formula, symmetry, case, method, remark, result
HfZrO4, "Pc, #7", "Co at the Hf position (CoHf), polar o-phase, layer-ordered Hf/Zr (alternating (001) planes), q = -3, S = 1 state, quasi-C1 symmetry", DD-PBE0 on HSE06 geometries, -, integrated spin density summed over all Co sites 2.03 electrons; integrated spin density summed over all Hf sites 0.00 electrons; integrated spin density summed over all O sites 0.04 electrons; integrated spin density summed over all Zr sites -0.07 electrons
hafnon (HfSiO4), -, "Co at the Hf position (CoHf), spin-3 center in the +1 charge state, symmetry close to C1", r²SCAN on HSE06 geometries, "a lower, rearranged state exists; the ground state is unsure", integrated spin density summed over all Co sites 3.15 electrons; integrated spin density summed over all Hf sites -0.02 electrons; integrated spin density summed over all O sites 2.88 electrons; integrated spin density summed over all Si sites -0.01 electrons
monoclinic ZrO2, "P21/c, #14", "Co at the Zr position (CoZr), charge state +2, total spin 5/2, approximate point group C1", r²SCAN on HSE06 geometries, "a lower, rearranged state exists; the ground state is unsure", integrated spin density summed over all Co sites 2.34 electrons; integrated spin density summed over all O sites 2.70 electrons; integrated spin density summed over all Zr sites -0.05 electrons
c-Si, -, "Zn–Co complex (Zn_Si–Co_i), net charge -1, S = 1 spin state, roughly trigonal (C_3v)", r²SCAN on HSE06 geometries, -, integrated spin density summed over all Co sites 1.59 electrons; integrated spin density summed over all Si sites 0.33 electrons; integrated spin density summed over all Zn sites 0.08 electrons